Simulation summary

According to r2SCAN+rVV10 on rescaled r2SCAN geometries, B_i migration in TiAlN2 in I4_1/amd, tetragonal (via a kick-out step in which B replaces a lattice N atom) (remark: not checked against measurements; by separate channels that join only at a higher energy) has a diffusion barrier in the (001) plane without zero-point correction of 0.69 eV and a diffusion barrier in the (001) plane with r2SCAN zero-point correction of 0.64 eV.
At the LAK on r2SCAN geometries level, a Zn atom (bonded to 4 O; 1.92 Å from the defect) at an O vacancy (charge 0; the missing O was bonded to 2 In and 2 Zn; nearest metals In at 1.7 Å, Zn at 1.9 Å, Zn at 2.1 Å, In at 2.9 Å and Zn at 3.2 Å) in a-InZnO (In:Zn = 1:5) (remark: such values missed their lab check; a learned potential made the glass; it may ionize in a larger cell) shows a ⁶⁷Zn NQCC (C_Q) of 22.0 MHz.
According to HSE06 on r2SCAN geometries, an O atom (bonded to 2 Ga and 1 Zn; 3.80 Å from the defect) at interstitial H (charge -1; as a hydroxyl; nearest metals Zn at 2.3 Å, Zn at 2.3 Å, Zn at 2.6 Å, Zn at 2.7 Å and In at 2.8 Å) in amorphous In-Ga-Zn-O (In:Ga:Zn = 1:3:6) (remark: such values missed their lab check; a learned potential made the glass; metals trap two of the electrons, and in HSE06 such forms are almost never as stable as charge +1) has an electric quadrupole coupling constant C_Q of the O-17 nucleus of 5.38 MHz.
According to ωB97M-V//ωB97X-D3(BJ), the gas-phase formation of AlH2Cl and SiH3CH3 from AlH(CH3)Cl and SiH4 via ligand exchange (remark: not checked against measurements) has an enthalpic barrier at 298 K from infinitely separated reactants along the singlet reaction path of 100.6 kJ mol⁻¹.
According to PBEsol ΔSCF on r2SCAN geometries, an N atom (bonded to 4 Ti at 1.97 to 2.23 Å and 1 La at 2.36 Å; bonded to the added La; in the electrode's outer plane) at La on Ti's site (1.0 Å outside the electrode's outer plane) in a stack of monoclinic HfO2(010) between TiN(001) electrodes (remark: atoms' shifts narrowly missed their lab check; one small model of the interface; the stack has a lower, rebuilt form; includes a wider rearrangement of the stack) has a ΔBE (N 1s, same atom, with defect minus without) of -0.41 eV, a N 1s binding-energy shift excluding final-state screening, vs. the same atom with no defect of -0.46 eV and a final-state contribution to the N 1s core-level shift relative to the same atom without the defect of 0.05 eV.
At the r2SCAN+rVV10 level, selenium-doped 2H-WS2 (P63/mmc) at a doping level of 7.7×10²⁰ atoms/cm³ (2.08% S-site substitution) (layered crystal in bulk form, ordered neutral dopants, lattice vectors from the r2SCAN+rVV10-relaxed undoped crystal) (remark: not checked against measurements) shows a mean normal strain (εxx + εyy + εzz)/3 on freeing the cell of 0.116 %, a Δc/c upon cell relaxation of 0.195 %, a fractional change in lattice spacing normal to c if the supercell were relaxed of 0.077 %, a fractional lattice constant change divided by dopant number density of 1.51 Å³ and a calculated energy gap change attributable purely to doping-induced lattice strain of 0.009 eV.
According to HSE06+D3(BJ), interstitial oxygen close to the interface of a-HfO2 on 1L WSe2 (depth of 6.8 Å in amorphous HfO2 from interface 2, 3 Hf neighbor(s) in charge state 0, 3 Hf neighbor(s) in charge state -2) (remark: one site in one model; one charge is only metastable; the defect moves or rebonds away from this site; its depth differs with its charge; this method missed its lab check) has an E(0/-2) − Ev, 1L-WSe2 of -0.80 eV, an E_CBM(monolayer WSe2) − ε(0/-2) of 2.55 eV, a 0/-2 CTL referenced to the VBM of amorphous HfO2 of 1.54 eV and an EC − Et (0/-2, a-HfO2) of 4.01 eV.
According to DFT (r2SCAN), a tantalum–hydrogen defect pair (Ta_Mo–H_i) in molybdenite (MoS2) in P6_3/mmc, hexagonal (2H polytype, at the measured lattice, charge 0, C2v symmetry, local vibrational mode: the 3rd highest of 4) has a Δω_harm (H→D at the defect) of -195.8 cm^-1 and a harmonic isotopic frequency ratio ω_H/ωD (D substituted for the H atom of the defect) of 1.375.